Task: estimate the PBE+SOC result for cubic CdO(110) (F4̄3m, cubic) (9.0 Å thin film).
Answer: ionisation energy 5.38 eV

Task: estimate the HSE06@PBE result for rhombohedral AlBiO₃.
Answer: calculated energy gap 4.20 eV

Task: estimate the MEAM (force field) result for orthorhombic Cu₄Pt(001) (Immm, orthorhombic) (13.2 Å thin film).
Answer: surface formation energy 1.37 J/m²

Q: What does DFT-PBEsol give for tetragonal TiCu₂Co(110) (P4mm, tetragonal) (8.6 Å thin film)?
A: The workfunction is 4.61 eV.

Q: What does DFT (LDA) give for orthorhombic GaNi₂As(100) (Pmn2₁, orthorhombic) (6.9 Å thin film)?
A: The workfunction is 4.82 eV.

Task: estimate the hybrid DFT (HSE06) result for a freestanding sheet of monoclinic As₂Te₃ (C2/m, monoclinic) (thickness of 2 layers).
Answer: ionisation energy 5.00 eV

Task: estimate the DFT-PBEsol result for a (111)-oriented film of Co (thickness ≈ 8 Å, Fe substituted for the outermost Co).
Answer: magnetic moment per atom 2.06 μ_B/atom

Task: estimate the DFT-PBE result for rhombohedral SnMgN₂(112̄0) (R3m, rhombohedral) (5.1 Å thin film) (remark: doubtful: it includes the strain energy of another functional's geometry).
Answer: surface formation energy 1.45 J/m²

Task: estimate the BLYP result for orthorhombic Mg₂Ca₂OF₆ (Pmmn, orthorhombic) (remark: doubtful: it includes the strain energy of another functional's geometry).
Answer: mixing energy relative to Mg₄OF₆ and Ca₄OF₆ in the P42/nmc structure 33.16 meV per atom

Task: estimate the PET-OMAD-S (machine-learned potential) result for orthorhombic ordered In₀.₃₇₅Ga₀.₆₂₅As (Amm2, orthorhombic).
Answer: V/N 24.7 Å^3/atom

Q: What does vdW-DF-cx give for tetragonal Ta₂HfC₃ (I4/mmm, tetragonal) (remark: doubtful: it includes the strain energy of another functional's geometry)?
A: The formation enthalpy is -0.84 eV per atom.

Task: estimate the r²SCAN+SOC result for a neutral N interstitial in HfZrTi2N4 (I-4m2) (32-atom cell, from the pure elements) (remark: doubtful: it includes the strain energy of another functional's geometry).
Answer: formation energy 2.79 eV

Q: What does rev-vdW-DF2 give for a freestanding sheet of monoclinic ordered Sb₂Se₀.₅Te₂.₅ (C2/m, monoclinic) (1-layer slab)?
A: The ionisation energy is 5.13 eV.

Task: estimate the revPBE+D3(BJ) result for the (010) surface of Hg2ZnTe3 (Imm2) (13.7 Å film).
Answer: E_vac − E_CBM 4.30 eV

Task: estimate the revPBE result for orthorhombic Sn₃WO₈ (Pmmm, orthorhombic).
Answer: DOS near E_F (about ±0.4 eV) 0.323 states/eV per atom

Task: estimate the DFT (r2SCAN) result for orthorhombic AlGaSbBi (I2₁2₁2₁, orthorhombic) (remark: doubtful: it includes the strain energy of another functional's geometry).
Answer: mixing energy relative to Ga₂SbBi and Al₂SbBi in the I4̄2d structure 5.035 meV per atom